Computed values

Within HSE06-D3(BJ)//r2SCAN+rVV10, the reaction Hf* + 4 F* + HNMe2(g) → Hf vacancy + HfF3(NMe2)(g) + HF(g) at a top Hf atom (originally bonded to 5 F and 1 O) on a-HfO₂ with an areal fluorine density of 6.7×10¹⁴ cm⁻² (1.19 nm² supercell) (remark: r2SCAN+rVV10 missed its lab check on which materials etch; one patch of a glass that a learned potential made; the surface is metastable, as it has a lower form) is found to have a net reaction energy per atom removed of 5.02 eV.
The etch reaction CuCl2(s) + 2 pyridine(g) → CuCl2(py)2(g) (py = pyridine) of CuCl₂ bulk in C2/m was studied in RPBE//r2SCAN+rVV10 (remark: only r2SCAN+rVV10 has a lab check's verdict), where its net reaction energy per atom removed equals -0.69 eV.
Within rev-vdW-DF2//r2SCAN+rVV10, the reaction Ni* + 2 Cl* + 2 NMe3(g) → Ni vacancy + NiCl2(NMe3)2(g) at a top Ni atom (originally bonded to 5 Cl) on (101̄4) facet of NiCl₂ (1.44 nm² supercell) (remark: not checked against measurements) is found to have a net reaction energy per atom removed of 0.60 eV.
Within HSE06-D3(BJ)//r2SCAN+rVV10, the reaction Zr* + 4 F* + SiI4(g) → Zr vacancy + ZrF3I(g) + SiFI3(g) at a top Zr atom (originally bonded to 6 F) on ZrF₄ (β polymorph), (100) surface (1.54 nm² supercell) (remark: r2SCAN+rVV10 missed its lab check on which materials etch) is found to have a net reaction energy per atom removed of 2.96 eV.
The reaction La* + 3 F* + 2 C2H6(g) → La vacancy + LaF(C2H5)2(g) + 2 HF(g) at a top La atom (originally bonded to 9 F) on (0001) facet of LaF₃ (1.33 nm² supercell) was studied in RPBE//r2SCAN+rVV10 (remark: r2SCAN+rVV10 missed its lab check on which materials etch), where its net reaction energy per atom removed equals 8.67 eV.
The reaction Al* + 3 F* + 2 SiI4(g) → Al vacancy + AlFI2(g) + 2 SiFI3(g) at a top Al atom (originally bonded to 5 F) on α-AlF3(01-12) at its fivefold site (1.92 nm² cell) was studied in r2SCAN+rVV10 (remark: this method missed its lab check on which materials etch), where its net reaction energy per atom removed equals 5.19 eV.
Within ωB97M-V//r2SCAN+rVV10, the etch reaction SnF4(s) + 3 CH4(g) → SnF(CH3)3(g) + 3 HF(g) of SnF₄ bulk in I4/mmm (remark: only r2SCAN+rVV10 has a lab check's verdict) is found to have a net reaction energy per atom removed of 3.80 eV.
Within HSE06-D3(BJ)//r2SCAN+rVV10, the reaction Zr* + 4 F* + SiCl4(g) → Zr vacancy + ZrF3Cl(g) + SiFCl3(g) at a top Zr atom (originally bonded to already come out onto the surface, 6.4 Å from its site, and has 6 F) on m-ZrO₂(1̄11) fluorinated to 18.0 F per nm² (rebuilt surface, 1.33 nm² simulation cell) (remark: r2SCAN+rVV10 missed its lab check on which materials etch; the surface has many rebuilt forms, and lower ones may exist; the surface is metastable, as it has a lower form) is found to have a net reaction energy per atom removed of 2.17 eV.
Within ωB97M-V//r2SCAN+rVV10, the etch reaction MgCl2(s) + 2 PMe3(g) → MgCl2(PMe3)2(g) of MgCl₂ bulk in R-3m (remark: only r2SCAN+rVV10 has a lab check's verdict) is found to have a net reaction energy per atom removed of 0.69 eV.
The etch reaction LaCl3(s) + Hacac(g) → LaCl2(acac)(g) + HCl(g) of LaCl₃ bulk in P63/m was studied in r2SCAN+rVV10, where its net reaction energy per atom removed equals 2.88 eV.
The reaction Zr* + 4 F* + 3 Hhfac(g) → Zr vacancy + ZrF(hfac)3(g) + 3 HF(g) at a top Zr atom (originally bonded to 6 F) on ZrF₄ (β polymorph), (100) surface (1.54 nm² supercell) was studied in rev-vdW-DF2//r2SCAN+rVV10 (remark: r2SCAN+rVV10 missed its lab check on which materials etch), where its net reaction energy per atom removed equals 2.37 eV.
The reaction In* + 3 F* + CO(g) → In vacancy + InF3(CO)(g) at a top In atom (originally bonded to 3 O and 3 F) on fluorine-terminated bixbyite-type In₂O₃(111) with a F surface density of 3.4 nm⁻² (1.78 nm² supercell) was studied in r2SCAN+rVV10 (remark: not checked against measurements), where its net reaction energy per atom removed equals 6.10 eV.
Within RPBE//r2SCAN+rVV10, the reaction Ga* + 3 F* + 3 HI(g) → Ga vacancy + GaI3(g) + 3 HF(g) at a top Ga atom (originally bonded to 3 F and 2 O) on fluorinated β-Ga₂O₃(010) with 11.6 F/nm² (1.37 nm² supercell) (remark: r2SCAN+rVV10 missed its lab check on which materials etch; the surface is metastable, as it has a lower form) is found to have a net reaction energy per atom removed of 0.53 eV.
The reaction Hf* + 4 F* + 3 Hacac(g) → Hf vacancy + HfF(acac)3(g) + 3 HF(g) at a top Hf atom (originally bonded to already come out onto the surface, 6.3 Å from its site, and has 6 F) on fluorinated monoclinic HfO2(-111), with 18.3 F per nm² (in a rebuilt form of the surface, 1.31 nm² cell) was studied in rev-vdW-DF2//r2SCAN+rVV10 (remark: r2SCAN+rVV10 missed its lab check on which materials etch; the surface has many rebuilt forms, and lower ones may exist; the surface is metastable, as it has a lower form), where its net reaction energy per atom removed equals 2.26 eV.
Within rev-vdW-DF2//r2SCAN+rVV10, the reaction Al* + 3 F* + HNMe2(g) → Al vacancy + AlF2(NMe2)(g) + HF(g) at a top Al atom (originally bonded to 2 O and 2 F) on a-Al₂O₃ with an areal fluorine density of 7.2×10¹⁴ cm⁻² (1.11 nm² supercell) (remark: r2SCAN+rVV10 missed its lab check on which materials etch; one patch of a glass that a learned potential made; the surface is metastable, as it has a lower form) is found to have a net reaction energy per atom removed of 3.60 eV.
Within RPBE//r2SCAN+rVV10, the etch reaction ZnO(s) + 2 HCl(g) + PEt3(g) → ZnCl2(PEt3)(g) + H2O(g) of bulk ZnO in P63mc (remark: only r2SCAN+rVV10 has a lab check's verdict) is found to have a net reaction energy per atom removed of -1.64 eV.
Within ωB97M-V//r2SCAN+rVV10, the reaction Al* + 3 F* + 3 HCl(g) → Al vacancy + AlCl3(g) + 3 HF(g) at a top Al atom (originally bonded to 4 F and 2 O) on glassy AlOF (rebuilt surface, 1.39 nm² simulation cell) (remark: r2SCAN+rVV10 missed its lab check on which materials etch; one site of one small amorphous model) is found to have a net reaction energy per atom removed of 6.05 eV.
Within ωB97M-V//r2SCAN+rVV10, the reaction Ga* + 3 F* + 2 CH4(g) → Ga vacancy + GaF(CH3)2(g) + 2 HF(g) at a top Ga atom (originally bonded to 5 F) on glassy GaF₃ (1.39 nm² supercell) (remark: r2SCAN+rVV10 missed its lab check on which materials etch; one site of one small amorphous model) is found to have a net reaction energy per atom removed of 4.46 eV.
The etch reaction HfF4(s) + 2 CH3SH(g) → HfF2(SCH3)2(g) + 2 HF(g) of HfF₄ bulk in C2/c was studied in HSE06-D3(BJ)//r2SCAN+rVV10 (remark: only r2SCAN+rVV10 has a lab check's verdict), where its net reaction energy per atom removed equals 4.06 eV.
Within r2SCAN+rVV10, the reaction Sn* + 4 F* + 2 H2(g) → Sn vacancy + SnH2F2(g) + 2 HF(g) at a top Sn atom (originally bonded to 5 O and 1 F) on fluorinated rutile SnO₂(110) slab with 9.3 surface F per nm² (1.29 nm² supercell) (remark: this method missed its lab check on which materials etch; sensitive to the slab's thickness) is found to have a net reaction energy per atom removed of 6.51 eV.
The reaction Sc* + 3 F* + 3 Hacac(g) → Sc vacancy + Sc(acac)3(g) + 3 HF(g) at a top Sc atom (originally bonded to 6 F) on ScF₃(100) (6-fold coordinated site) (1.62 nm² supercell) was studied in RPBE//r2SCAN+rVV10 (remark: r2SCAN+rVV10 missed its lab check on which materials etch; includes a rearrangement of the surface; the vacancy's form may be peculiar to r2SCAN+rVV10), where its net reaction energy per atom removed equals 3.81 eV.
The reaction Li* + F* + Sn(acac)2(g) → Li vacancy + Li(acac)(g) + SnF(acac)(g) at a top Li atom (originally bonded to 5 F) on (100) facet of LiF (1.18 nm² supercell) was studied in RPBE//r2SCAN+rVV10 (remark: r2SCAN+rVV10 missed its lab check on which materials etch), where its net reaction energy per atom removed equals 2.02 eV.